{"compound": "Ta₂NbAsP₂", "space_group": "Amm2", "system": "(010)-oriented surface, 10.0 Å thick film", "method": "r²SCAN", "work function φ [eV]": 4.3}
{"compound": "La₄Ni₄Fe₃RuAl₈", "space_group": "I4̄2m", "method": "GGA-PBEsol", "E_form [eV per atom]": -0.4}
{"compound": "Ru₂PtCuAl₂", "space_group": "Cmmm", "system": "neutral Al on the Cu site (Al_Cu), 24-atom supercell", "method": "HSE", "density of states N(E) averaged over approximately EF ± 0.4 eV [states/eV per atom]": 0.420}
{"compound": "BaIrGe₃", "space_group": "I4mm", "system": "Ge-site As (As_Ge) (4-fold site), 1 out of 15", "method": "GGA-PBEsol", "substitution energy E_sub [eV]": -0.2}
{"compound": "W₄C₃", "space_group": "R3̄m", "system": "neutral native W interstitial (Wᵢ), C-rich case, periodic cell with 28 atoms", "method": "r²SCAN+rVV10", "remark": "doubtful: it includes the strain energy of another functional's geometry", "E_form [eV]": 9.7}
{"compound": "Hf₅Ga₂C₃", "space_group": "C2/m", "system": "C-site B (B_C) (site 2 of 2), 1 out of 9", "method": "r²SCAN", "substitution energy E_sub [eV]": 1.4}
{"compound": "PbCdSn₂Se₄", "space_group": "C2/m", "method": "r²SCAN", "volume per atom [Å3/atom]": 27}
{"compound": "HgZnCd2S4", "space_group": "Amm2", "method": "WC", "Hill shear modulus [GPa]": 17.02, "Young's modulus (Voigt–Reuss–Hill average) [GPa]": 47.29, "maximum zone-centre vibrational frequency of the computational cell [1/cm]": 325.6, "alloy formation enthalpy from the Amm2 parent compounds HgZn₃S₄ and HgCd₃S₄ [meV/atom]": 12.10, "VRH Poisson's ratio": 0.389, "vL (polycrystal) [km s⁻¹]": 4.113}
{"compound": "Mg₃Zr₂", "space_group": "R3̄m", "method": "SevenNet-0 (machine-learned potential)", "E_form [eV per atom]": 0.1}
{"compound": "WPt4Cu3", "space_group": "I4/mmm", "method": "r²SCAN", "density of states N(E) averaged over approximately EF ± 0.2 eV [states/eV per atom]": 0.451}
{"compound": "Cs₂OsCl₆ (caesium hexachloroosmate)", "space_group": "Fm3̄m", "method": "r²SCAN", "unit-cell parameter a [angstrom]": 10.28, "mass density [g/cc]": 4.087, "average nearest-neighbour interatomic distance [angstrom]": 2.635, "closest atom–atom distance [angstrom]": 2.347, "measured": "a = 10.23 Å (cubic), density 4.24 g/cm³ (cubic)"}
{"compound": "YNb₂B₆", "space_group": "P6/mmm", "system": "(101̄0)-oriented surface, 18.8 Å thick film", "method": "r²SCAN", "average nearest-neighbour interatomic distance [angstrom]": 2.012, "height difference between the highest and lowest nuclei in the film [angstrom]": 17.36, "closest atom–atom distance [angstrom]": 1.750}
{"compound": "Tl₂GeF₆ (thallium hexafluorogermanate)", "space_group": "P3̄m1", "system": "(112̄0)-oriented surface, 5.8 Å thick film", "method": "r²SCAN", "average nearest-neighbour interatomic distance [angstrom]": 1.981, "height difference between the highest and lowest nuclei in the film [angstrom]": 4.604, "closest atom–atom distance [angstrom]": 1.780}
{"compound": "TiWCoPt", "space_group": "Pmmm", "system": "Ti-site Ta (Ta_Ti), 1 out of 8", "method": "r²SCAN", "density of states N(E) averaged over approximately EF ± 0.4 eV [states/eV per atom]": 0.787}
{"compound": "Bi₃SeS₃", "space_group": "P2₁/m", "system": "(010)-oriented surface, 9.6 Å thick film", "method": "GGA-PBEsol", "calculated VBM–CBM gap [eV]": 0.0}
{"compound": "Mn₂FeSn₃", "space_group": "Cmmm", "system": "Sn-site Cd (Cd_Sn) (site 1 of 2), 1 out of 18", "method": "r²SCAN+rVV10", "remark": "doubtful: it includes the strain energy of another functional's geometry", "substitution energy E_sub [eV]": 0.7}